First-principles data

clean (101̄0) surface of GaN, surface Ga atom (bonded to 3 N, and to N of the adsorbate; level with the adsorbate-free surface's top heavy atom) beside intact adsorbed NH3, coverage 1.01 per nm² by r²SCAN ΔSCF on r²SCAN+rVV10 geometries (remark: its lab check passed, but had no case like this) -> core-level Ga 2p3/2 binding-energy shift (relative to the substrate's own line) 0.36 eV, initial-state part of the Ga 2p3/2 shift (relative to the substrate's own line) 0.14 eV, final-state (screening) part of the Ga 2p3/2 shift (relative to the substrate's own line) 0.22 eV
aminated monoclinic HfO2(001), with 3.8 bridging NH2 and 3.8 bridging OH per nm², surface O atom (bonded to N and 2 Hf; 0.2 Å below the adsorbate-free surface's top heavy atom) beside reacted XeF2 (split into Xe (with no bond to the surface) and 2 × F (on Hf)), coverage 0.95 per nm² by PBEsol ΔSCF on r²SCAN+rVV10 geometries (remark: its lab check passed, but had no case like this; the surface is metastable, as it has a lower form; other products may be lower) -> core-level O 1s binding energy (from the vacuum level of the adsorbate-free surface, calibrated to one measured line) 537.51 eV, core-level O 1s binding-energy shift (relative to the substrate's own line) 2.70 eV
bare β-Ga₂O₃(010), ordered monolayer of the phosphonic acid C18H39O3P (R-PO(OH)2 → RPO3H* + H*, R = octadecyl, H* on a surface anion), 4.37 molecules per nm², 3 per cell by BEEF-vdW on rev-vdW-DF2 geometries (remark: not checked against measurements; the uncoated surface has a lower, rebuilt form; protons moved, so the layer isn't quite the equation's product) -> reaction energy per molecule (from the uncoated surface and the gas, negative if favourable) -3.90 eV
alpha-Al2O3 (R-3c), La on Al's site next to Zr on Al's site, charge +2, spin 1/2, about C1 symmetry, nucleus: Al with 6 O at 1.78 to 2.03 Å, 1.97 Å from the atom with the most spin by DD-PBE0 on HSE06 geometries -> quadrupole coupling eQVzz/h of ²⁷Al 5.49 MHz, net spin on the atom (in its Voronoi cell) -0.008 electrons